DFT results

Q: What does HSE06 on r2SCAN geometries give for an O atom (bonded to 1 In and 1 Ga; 3.06 Å from the defect) at interstitial H (charge -1; as H on metal; nearest metals In at 1.8 Å, Zn at 1.8 Å, Ga at 2.8 Å, In at 2.9 Å and Zn at 3.0 Å) in non-crystalline In–Ga–Zn oxide with [In]:[Ga]:[Zn] = 4:2:3 (remark: such values missed their lab check; a learned potential made the glass; usually not the lowest form at this charge)?
A: The ¹⁷O quadrupole coupling C_Q (eQV_zz/h) is 5.06 MHz.

Task: estimate the LAK on r2SCAN geometries result for an O atom (bonded to 2 In and 1 Ga; 2.50 Å from the defect) at interstitial H (charge -1; as H on metal; nearest metals In at 1.9 Å, In at 2.2 Å, Ga at 2.6 Å, Ga at 2.6 Å and Zn at 2.8 Å) in glassy InGaZnO4 (remark: such values missed their lab check; a learned potential made the glass; usually not the lowest form at this charge).
Answer: ¹⁷O quadrupole coupling C_Q (eQV_zz/h) 4.30 MHz

Task: estimate the HSE06 on r2SCAN geometries result for an O atom (bonded to 4 In at 2.08 to 2.54 Å) in amorphous oxide of In and Ga in the atomic ratio 3:1 (defect-free, quenched sample 4) (remark: such values missed their lab check; a learned potential made the glass).
Answer: ¹⁷O quadrupole coupling C_Q (eQV_zz/h) -2.18 MHz

Q: What does r²SCAN give for an O atom (bonded to 3 In at 2.00 to 2.10 Å) in non-crystalline In–Ga–Zn oxide with [In]:[Ga]:[Zn] = 2:2:1 (defect-free, quenched sample 1) (remark: such values missed their lab check; a learned potential made the glass)?
A: The ¹⁷O quadrupole coupling C_Q (eQV_zz/h) is 4.46 MHz and the EFG asymmetry parameter η is 0.58.